Compound; Space group; Theory; Remark; Result
Li6UZr2N6; P-31m, no. 162; r2SCAN; -; "largest atomic moment 1.19 μB; magnetisation 0.00 T; lead of parallel spins over the best other order -24 meV per magnetic atom"
LiLa2FeO6; R-3, no. 148; HSE06+D3; -; "largest atomic moment 2.56 μB; magnetisation 0.00 T; lead of parallel spins over the best other order -11 meV per magnetic atom"
Ta4Co2N; Fd-3m; r2SCAN; -; "largest atomic moment 1.34 μB; magnetisation 0.36 T; size of the spin polarisation at Fermi level 59 %; lead of parallel spins over the best other order 35 meV per magnetic atom"
Hf7WO16; P1; r2SCAN; -; "largest atomic moment 0.92 μB; magnetisation 0.00 T; lead of parallel spins over the best other order -1 meV per magnetic atom"
Sc2CoRhGe2; P21/m, no. 11; r2SCAN; the magnetic order is undecided; "largest atomic moment 0.78 μB; magnetisation 0.00 T; size of the spin polarisation at Fermi level 0.00 %; lead of parallel spins over the best other order -1 meV per magnetic atom"
Fe3GaSi2; P6/mmm; r2SCAN; -; "largest atomic moment 2.02 μB; magnetisation 0.00 T; size of the spin polarisation at Fermi level 0.00 %; lead of parallel spins over the best other order -45 meV per magnetic atom"
cobalt dioxide; P-31m, no. 162; r2SCAN+U+rVV10; -; "largest atomic moment 2.79 μB; magnetisation 0.00 T; lead of parallel spins over the best other order -665 meV per magnetic atom"
Li3Ca3Pr3Mg17Zn3; R3m, no. 160; r2SCAN; "4f moments left out; the magnetic order is undecided"; "largest atomic moment 0.06 μB; magnetisation 0.01 T; size of the spin polarisation at Fermi level 3 %; lead of parallel spins over the best other order 0.0 meV per magnetic atom"
CeY11Co35GaB24; Cm, no. 8; r2SCAN; the magnetic order is undecided; "largest atomic moment 0.72 μB; magnetisation 0.05 T; size of the spin polarisation at Fermi level 7 %"
Ag11Cr6O24; C2/m; r2SCAN+U; the magnetic order is undecided; "largest atomic moment 0.16 μB; magnetisation 0.02 T; size of the spin polarisation at Fermi level 44 %; lead of parallel spins over the best other order -1 meV per magnetic atom"
Sc3CrC3; Cmcm, no. 63; r2SCAN; the magnetic order is undecided; "largest atomic moment 0.07 μB; magnetisation 0.07 T; size of the spin polarisation at Fermi level 14 %; lead of parallel spins over the best other order 2 meV per magnetic atom"
FeAs3; P21/c, no. 14; r2SCAN; -; "largest atomic moment 1.00 μB; magnetisation 0.00 T; lead of parallel spins over the best other order -40 meV per magnetic atom"